1. film of TbMg(100) on cubic GeTe(100): r2SCAN+rVV10 smallest cross-interface atomic separation 2.65 angstrom, interface dipole (ID) -1.48 eV